Task: estimate the DFT-PBEsol result for CdSn3Se4 (space group R-3m) (R3m order with 12% unlike pairs).
Answer: enthalpy of formation -0.5 eV atom⁻¹

Q: What does MACE-MPA-0 (machine-learned potential) give for Ag3Pd5 (space group C2/m) (C2/m order with 54% unlike pairs)?
A: The mean atomic volume is 16 Å³ per atom.

Q: What does DFT (r2SCAN) give for Mg2RhCuO6 (space group R3)?
A: The cell length a is 5.057 Å, the cell length c is 13.44 Å, the density ρ is 5.207 g/cm^3, the ⟨dNN⟩ is 1.950 Å, the minimum distance from Rh to its nearest neighbors is 1.929 Å and the distance from Rh to its farthest first-shell neighbor is 2.010 Å.

Q: What does DFT (LDA) give for Nb2Mo2AgCu3 (space group P4mm)?
A: The electronic DOS in a window of about ±0.2 eV centered on the Fermi energy is 0.802 states/eV per atom.

Q: What does MACE-MPA-0 (machine-learned potential) give for VNi7Ge2 (space group I4/mmm)?
A: The C44 is 77.95 GPa, the ν_VRH is 0.343, the longitudinal sound velocity vl (polycrystalline) is 5.415 km s⁻¹, the transverse elastic wave velocity in the polycrystal is 2.644 km s⁻¹ and the ΘD (elastic) is 379.0 K.

Q: What does DFT (r2SCAN) give for ordered TiSi0.5Ge0.5 (space group Pmmm)?
A: The electronic DOS in a window of about ±0.2 eV centered on the Fermi energy is 0.522 states/eV per atom and the avg. Fermi velocity vF is 3.919 10⁵ m/s.

Q: What does MACE-MPA-0 (machine-learned potential) give for AuNiCo6In4 (space group P3m1) (remark: without LO-TO splitting)?
A: The maximum zone-center phonon frequency (no LO-TO splitting) is 217 cm⁻¹.

Q: What does rVV10 give for C2H5PO2 (space group P1) (at 4 GPa)?
A: The mean atomic volume is 8 Å³ per atom.